Task: estimate the LAK result for K<sub>4</sub>MgP<sub>2</sub> in No. 166.
Answer: calculated band gap 1.05 eV